rev-vdW-DF2 run on GePTe3 (P21/m) finished: volume = 27 A^3/atom
DFT-HSE06 run on BiKSTe (R3m), selenium incorporated on the tellurium sublattice, 1/7 substitution finished: computed widest DOS gap near the Fermi level EF = 1.962 eV, computed occupied-unoccupied gap = 1.962 eV
HISS run on ZnMgSi2O6(001) surface (C2/c), film 9.9 angstroms in thickness finished: electron affinity = 3.1 eV
DFT-r2SCAN run on KEuPdO3 (C2/m), (100) surface, 6.3 Å film finished: valence band maximum below the vacuum level = 3.2 eV
DFT-PBEsol run on InAl7Pd2Ce (Cm) finished: electronic DOS in a window of about ±0.4 eV centered on the Fermi energy = 0.999 states/eV per atom, spin polarisation of the electronic states near the Fermi level = 39.75 %, max. atomic spin moment ms = 0.564 μB, mixing energy relative to CePd2Al8 and CePd2In8 in the C2/m structure = 23.93 meV atom⁻¹
MACE-MPA-0 (machine-learned potential) run on pyrite-type SiN2, germanium incorporated on the silicon sublattice, 1/8 substitution finished: substitution energy = 2.7 eV
DFT-PBEsol run on ZnGd2O4 (C2/m), silver incorporated on the zinc sublattice, 1/4 substitution (remark: doubtful) finished: total spin moment per cell = 55 μB
SevenNet-l3i5 (machine-learned potential) run on Nb4W2RuCu (R-3m), neutral Nb vacancy (next to 3 Cu, 1 Ru and 4 W), 32-atom cell, from the pure elements finished: formation enthalpy = 2.3 eV
DFT-HSE06 run on Au3Ag4In2 (C2/m) (remark: doubtful: it includes the strain energy of another functional's geometry) finished: ΔHf = -0.1 eV/atom
PBEsol+DMFT run on Cr2Pd2AgAu3 (Fmmm) finished: largest screened d-shell local moment in the paramagnetic phase = 4.465 μB, maximum equal-time d-shell moment = 4.531 μB
DFT-HSE06 run on TiHfGe2O8 (Imm2) finished: volume = 10 A^3/atom
r²SCAN+D3(BJ) run on Hf5SSe9 (Cm) (remark: doubtful) finished: average electron effective mass = 0.51 m₀
DFT-r2SCAN run on Ge7Si3 (Cm), neutral missing germanium atom (site 2 of 7), in the silicon-rich limit, using a cell of 30 atoms finished: formation enthalpy = 3.3 eV
LAK run on Ru2ZrSc (Fm-3m), neutral ruthenium-on-zirconium antisite defect, supercell of 32 atoms (remark: doubtful: the average over energy may be far from the value at the Fermi level itself, and can even change the other way) finished: electronic DOS in a window of about ±0.4 eV centered on the Fermi energy = 0.461 states/eV per atom
r²SCAN+SOC run on Al2Th2C3(010) surface (Pnnm), film 17.3 angstroms in thickness finished: WF = 3.0 eV
DFT-PBEsol run on SrPtGa (P-6m2), Si substituting for Ga, 1 in 8 (remark: doubtful) finished: substitution energy = -0.3 eV